At the r²SCAN on HSE06 geometries level, beryllium at an interstitial site complexed with gallium-site manganese (Be_i–Mn_Ga) in wurtzite GaN in P63mc (charge +2, spin 2, about Cs symmetry, nucleus: Ga with 4 N at 1.94 to 1.98 Å, 3.22 Å from the atom with the most spin) (remark: the isotropic part lacks core polarization; in a test radical the isotropic part was over 25% off the all-electron value) shows an isotropic ⁶⁹Ga hyperfine coupling a of 21.1 MHz and an axial ⁶⁹Ga hyperfine coupling b (A∥ = a + 2b) of 0.93 MHz.